Compound & Space group & Case & Method & Remark & Principal ¹¹B hyperfine value (smallest in size) [MHz] & Principal ¹¹B hyperfine value (middle in size) [MHz] & Principal ¹¹B hyperfine value (largest in size) [MHz] & Core-polarization part of the isotropic ¹¹B hyperfine coupling [MHz] \\
\hline
boron nitride & F$\bar{4}$3m & boron–nitrogen divacancy, charge +2, spin 1, about C3v symmetry, nucleus: B with 4 N at 1.53 to 1.58 Å, 1.53 Å from the atom with the most spin, mean of 3 alike & HSE06 & in a test radical the isotropic part was over 25% off the all-electron value & -5.99 & -8.97 & -9.72 & 0.90 \\